{"compound": "CaGe(BO3)2", "space_group": "R-3", "method": "HSE06", "calculated least direct gap [eV]": 6.90, "calculated band gap with spin-orbit coupling [eV]": 6.66}
{"compound": "Sr2Y2O5", "space_group": "C2/m", "method": "HSE06", "calculated least direct gap [eV]": 4.87}
{"compound": "Ag2GeTeS2", "space_group": "Cmc21", "method": "HSE06", "calculated least direct gap [eV]": 1.43}
{"compound": "orthorhombic potassium niobate", "method": "HSE06", "calculated least direct gap [eV]": 4.57, "calculated band gap with spin-orbit coupling [eV]": 3.61, "density [g/cm³]": 4.61, "energy above competing phases [meV/atom]": -54, "experiment": "density 4.62 g/cm³ (distorted perovskite)"}